Simulation summary

Task: estimate the r2SCAN+rVV10 result for C18H20 in #14.
Answer: mh* (16° from c) 6.8 mₑ, m*h,b 9.0 mₑ and hole effective mass at 16° from the normal to the bc plane 20 mₑ

Q: What does r2SCAN meta-GGA give for ScWN3 in #11?
A: The me* is 0.79 mₑ.

Q: What does r2SCAN+U give for LiBaCoF6 in #14?
A: The per-atom electron population of the occupied Ba(5p) states is 6.0, the centroid of the occupied Ba 5p PDOS (E_VBM = 0) is -8.89 eV, the per-atom electron population of the occupied Co(3d) states is 6.6, the centroid of the occupied Co 3d PDOS (E_VBM = 0) is -4.12 eV, the per-atom electron population of the occupied F(2p) states is 5.7 and the centroid of the occupied F 2p PDOS (E_VBM = 0) is -1.90 eV.

Task: estimate the r2SCAN + spin-orbit coupling result for KMnF3 in #74.
Answer: anisotropy constant K 0.0001 MJ/m³ and MAE 0.00 meV per magnetic atom

Task: estimate the r2SCAN meta-GGA result for Ca12Cu6In in Im-3.
Answer: per-atom electron population of the occupied Cu(3d) states 9.9, Cu 3d-band center vs. EF (occupied states) -3.03 eV, per-atom electron population of the occupied In(5s) states 1.7, In 5s-band center vs. EF (occupied states) -4.97 eV, per-atom electron population of the occupied In(5p) states 3.8 and In 5p-band center vs. EF (occupied states) -1.01 eV

Q: What does r2SCAN meta-GGA give for TlCaGaO4 in #63?
A: The mean Bader atomic volume of thallium is 18.7 Å3, the mean Bader atomic volume of calcium is 11.6 Å3, the mean Bader atomic volume of gallium is 8.9 Å3 and the mean Bader atomic volume of oxygen is 14.9 Å3.

Q: What does r2SCAN+U give for NaFe4Mo5O20 in #2?
A: The me* along a is 3.8 mₑ.

Q: What does r2SCAN+rVV10 give for Ba3MnS5 in I4/mcm?
A: The elastic constant C11 is 69.4 GPa, the elastic constant C12 is 26.9 GPa, the elastic constant C13 is 33.7 GPa, the elastic constant C33 is 74.5 GPa, the elastic constant C44 is 28.7 GPa and the elastic constant C66 is 28.3 GPa.